## aluminum nitride, complex of a substitutional Ga impurity at the Al site and a vacant Al site, charge -1, spin 1, about C1 symmetry, nucleus: N with 3 Al at 1.80 to 1.82 Å, 3.45 Å from the atom with the most spin
r2SCAN on HSE06 geometries results
¹⁴N nuclear quadrupole coupling constant: 0.58 MHz
Voronoi atomic spin population ρ: 0.130 electrons

## hexagonal boron nitride, complex of a substitutional Si impurity at the B site and a substitutional Si impurity at the B site, at the measured lattice, charge +1, spin 1/2, about C1 symmetry, nucleus: N with 1 B at 1.43 Å and 2 Si at 1.65 to 1.71 Å, 1.71 Å from the atom with the most spin
r2SCAN on HSE06 geometries results
¹⁴N nuclear quadrupole coupling constant: -1.80 MHz
Voronoi atomic spin population ρ: 0.077 electrons